First-principles data

crystal & space group & theory & remark & energy relative to the C2/m structure [meV/atom] \\
\hline
vanadium(IV) oxide (VO$_2$) & I4$_1$/amd, #141 & MACE-MPA-0 (machine-learned potential) & - & 20.62 \\
AuIn3 & I4/mmm & RPBE+D3 & doubtful: it includes the strain energy of another functional's geometry & 47.95 \\